We ran HSE06 ΔSCF on r2SCAN+rVV10 geometries on a B atom (bonded to 3 F, and to O of the surface) of intact adsorbed BF3 on α-quartz SiO2(0001) with 9.7 geminal silanols per nm² (coverage 0.70 per nm²) (remark: its lab check passed, but had no case like this) and found that its B 1s core-level binding energy (CLBE, from the surface's pre-adsorption vacuum level, aligned to one measured peak) is 200.21 eV.